Simulation summary

Crystal  Space group  Method  Remark  Compression modulus [GPa]
BSiPN4  R3, rhombohedral  DFT-PBEsol  -  213
CdZrCu4  F-43m  PET-OMat-S (machine-learned potential)  -  118
BaSrNb2O6  Fm-3m, cubic  DFT (LDA)  -  201
Ba3HfTi2O9  P-3m1, trigonal  SevenNet-0 (machine-learned potential)  -  161
MgBePN3  Cm  PET-OMAD-S (machine-learned potential)  -  171
PdAuAgIn  I-4m2  DFT-PBEsol  -  142
SrFeRhP2  I-4m2, tetragonal  DFT-PBEsol  -  97
BeCuGaS3  Cm  SevenNet-0+D3(BJ) (machine-learned potential)  -  80
Sc2NbSiO7  Cm  PET-OMat-S (machine-learned potential)  -  121
Zr2MoWGe4Si4  C222, orthorhombic  DFT-PBEsol  -  151
Ti4NiCu  P4/mmm, tetragonal  DFT-PBEsol  -  145
GaAlNAs  Pmn2_1, orthorhombic  DFT (r2SCAN)  -  105
Zr3PtCu2Al3  P-62m, hexagonal  EAM (force field)  doubtful: it relaxed to a cell whose proportions differ from the given one's by over 8%  112
CsKIn2O2  Cm, monoclinic  hybrid DFT (HSE06)  -  20
YCoSn2  Cmcm, orthorhombic  MACE-MPA-0 (machine-learned potential)  -  90
MoCuNi2  Pmm2, orthorhombic  DFT-PBEsol  -  229